Calculated properties

Al7BN8 (Cm), interstitial W, an ordered alloy / r²SCAN (remark: this charge state isn't settled) / Q_Bader(W), q = +6 2.55 e / Q_Bader(W), q = +5 2.22 e / Q_Bader(W), q = +2 1.92 e / Q_Bader(W), q = +1 1.65 e / Q_Bader(W), q = 0 1.35 e / Q_Bader(W), q = -1 1.26 e
ZrSiO4 (I41/amd), W on Zr's site / r²SCAN / Q_Bader(W), q = +2 3.22 e / Q_Bader(W), q = +1 2.92 e / Q_Bader(W), q = 0 2.55 e / Q_Bader(W), q = -1 2.14 e